| Crystal | Space group | System | Method | Remark | γ (relative to bulk and molecular H2) [J/m^2] |
|---|---|---|---|---|---|
| SiGe | Pmma | (100) surface, 4.0 Å film, hydrogen-capped | DFT (PBE) | - | 0.221 |
| (0001)-oriented 4H-germanium surface | - | slab thickness 6.7 Å, H-passivated | RPBE | doubtful: it includes the strain energy of another functional's geometry | 0.224 |
| (100)-oriented SnSi2Ge3 surface | I-4m2 | slab thickness 6.1 Å, H-passivated | PET-OMat-S (machine-learned potential) | - | 0.181 |
| (110)-oriented 3C-carborundum surface | F-43m | slab thickness 15.4 Å, H-passivated | DFT (PBEsol) | - | -0.042 |
| (11-20)-oriented ordered Sn0.25Ge0.75 surface | R3m | slab thickness 8.4 Å, H-passivated | DFT (PBEsol) | - | 0.356 |
| lonsdaleite (carbon) | P63/mmc | (10-11)-oriented surface, slab thickness 16.4 Å, H-passivated | DFT (PBE) | - | -0.954 |
| SnSi5 | P3m1 | (11-20) surface, 7.9 Å film, hydrogen-capped | DFT (PBEsol) | - | 0.107 |
| (110)-oriented ordered Sn0.25Si0.75 surface | C2/m | slab thickness 11.6 Å, H-passivated | DFT (PBEsol) | - | 0.251 |
| (110)-oriented zinc-blende Sn0.5Ge0.5 surface | - | slab thickness 6.5 Å, H-passivated | MACE-MPA-0 (machine-learned potential) | - | 0.385 |
| (11-20)-oriented ordered Ge0.75Si0.25 surface | P3m1 | slab thickness 10.0 Å, H-passivated | DFT (PBE) | - | 0.295 |
| diamond cubic Si | Fd-3m | (001) surface, 12.2 Å film, hydrogen-capped | r2SCAN meta-GGA | - | 0.520 |
| (100)-oriented ordered Si0.5Sn0.5 surface | Imm2 | slab thickness 4.2 Å, H-passivated | r2SCAN meta-GGA | - | 0.245 |